First-principles data

| compound | symmetry | system | functional | remark | result | measured |
|---|---|---|---|---|---|---|
| In2Ir | I4/mcm, no. 140 | - | SevenNet-0 (machine-learned potential) | - | bulk modulus K 91 GPa | - |
| Sn2Pd2AuSb | R-3m, no. 166 | - | r²SCAN | doubtful | density of electronic states g(E) within roughly 0.2 eV on either side of the Fermi level 0.411 states/eV per atom | - |
| NbLi3O4 | I4/mmm, no. 139 | -0.75% equibiaxial strain in (110) | DFT-LDA | - | strain energy per atom 1.077 meV atom⁻¹; half-trace of the in-plane stress tensor (compression negative) -2.029 GPa | - |
| AuBa2As | R-3m, no. 166 | - | PET-MAD-S 1.6+D3(BJ) (machine-learned potential) | - | volume 36.7 Å^3/atom | - |
| SnCu4GeS6 | Cm, no. 8 | - | r²SCAN+D3(BJ)-ATM | - | volume 18.9 Å^3/atom | - |
| AuPdTi | I4mm, no. 107 | - | vdW-DF-cx | without LO-TO splitting | top zone-centre optical mode 224 1/cm | - |
| zinc-blende AlP | F-43m | +3% biaxial strain in the (111) plane, other dimensions held | r²SCAN | - | calculated smallest direct gap 3.181 eV | unstrained AlP (zincblende, F-43m): smallest direct gap = 3.63 eV (at zone centre, extrapolated to 0 K) |
| NiPdZrGe | F-43m, no. 216 | - | GGA-PBEsol | - | density of electronic states g(E) within roughly 0.2 eV on either side of the Fermi level 0.498 states/eV per atom; mean Fermi speed 4.050 10⁵ m/s | - |